DFT results

When monoclinic PbHg3Br8 (C2/m, monoclinic) is calculated with r2SCAN+rVV10, the calculated energy gap is 1.8 eV.

When Sr3InAlO6 (R-3c) is calculated with r²SCAN, the formation energy is -2.9 eV per atom.

When orthorhombic RbCuO2 (Cmcm, orthorhombic) is calculated with r²SCAN, the CBM effective mass is 1.80 mₑ.

When monoclinic U2Mn2C3 (C2/m, monoclinic) is calculated with r²SCAN, the Re(ε) at 633 nm is -0.23 and the ε_2 at 633 nm is 25.

We ran r²SCAN on monoclinic Pt3Sn2Ge2 (C2/m, monoclinic) and found that its ε″ (interband, 0.5 eV) is 75, its ε″ (interband, 0.75 eV) is 48, its ε″ (interband, 1 eV) is 43, its ε″ (interband, 1.25 eV) is 39, its ε″ (interband, 1.5 eV) is 33 and its ε″ (interband, 2 eV) is 22.

We ran r2SCAN+rVV10 on orthorhombic K2LiVSe4 (Fddd, orthorhombic) and found that its m_e*[100] is 1.1 mₑ, its electron effective mass along the c axis is 2.4 mₑ and its effective mass of electrons along the crystallographic b axis is 5.7 mₑ.

When tetragonal Tb4Co3Ga16 (P4/mmm, tetragonal) is calculated with r²SCAN, the L* (CIELAB colour) is 80, the redness (a*) is 0.00, the b* coordinate in CIELAB colour space is 0.00 and the CIE 1976 a,b chroma is 0.00.

We ran r²SCAN on hexagonal BaPdAg (P-6m2, hexagonal) and found that its closest Pd–Ag contact distance is 2.70 angstrom and its closest Ba–Pd contact distance is 3.48 angstrom.